| crystal | symmetry | method | result |
|---|---|---|---|
| Ag$_{3}$SbSe$_{4}$ | Pmn2$_{1}$ | HSE06 | calculated direct gap E$_{g}$^dir 0.88 eV; calculated band gap including spin-orbit coupling 0.84 eV; calculated direct band gap with SOC 0.84 eV |
| NiVTe | P$\bar{3}$m1 | r2SCAN+rVV10 | μ$_{0M}$ 0.026 T; degree of spin polarisation at the Fermi energy 42 % |
| CaAu$_{2}$Ge$_{2}$ | I4/mmm | r²SCAN | average Bader charge of Ca 1.46 e; average Bader charge of Au -0.70 e; average Bader charge of Ge -0.03 e |
| Pu3F8 | Pm-3m | r2SCAN+U | fluorine electric field gradient (V$_{zz}$) -3.30 ×10²¹ V/m²; η of the EFG at F 0.11 |